DFT results

When the hexagonal TiB$_{2}$(10$\bar{1}$2)/orthorhombic PdSe$_{2}$(001) contact is calculated with r2SCAN+rVV10 with HSE06 band edges (remark: this method failed a lab check: a barrier's change between two metals on one substrate), the hole barrier is 0.235 eV.

When the fcc Cu(111)/triclinic Ca$_{2}$V$_{2}$O$_{7}$(001) interface is calculated with r2SCAN+rVV10, the shortest distance across is 1.99 Å and the interface dipole is -0.701 eV.

We ran HSE06+SOC on the interface of In$_{0.5}$Ga$_{0.5}$Sb with Al$_{0.625}$Ga$_{0.375}$Sb grown on In$_{0.25}$Al$_{0.75}$Sb(001) and found that its electron barrier from the first layer into the second is 0.610 eV, its hole barrier from the first layer into the second is 0.268 eV, its computed first layer's gap is 0.271 eV and its computed second layer's gap is 1.15 eV.

We ran r2SCAN+rVV10 on Pnma YScO3(100) on Fm-3m NaCl(110) and found that its work of separation is 0.929 J/m², its shortest distance across is 2.17 Å and its interface dipole is 0.836 eV.

We ran r2SCAN+rVV10 on WC-type ZrTe and found that its work of adhesion to sapphire(0001) by r2SCAN+rVV10 is 2.13 J/m² and its wetting ratio with sapphire(0001) by r2SCAN+rVV10 is 0.71.

When P6/mmm BaAg5(0001) on P63/mmc MoSe2(0001) is calculated with r2SCAN+rVV10, the shortest distance across is 2.77 Å and the interface dipole is -0.161 eV.

When Ta$_{2}$Ni$_{9}$Be [P4/mmm] is calculated with r²SCAN, the net magnetic moment is 0.00 μB per atom.

We ran r²SCAN on the IrSi/GaAs(100) interface and found that its interface energy is 1.51 J/m².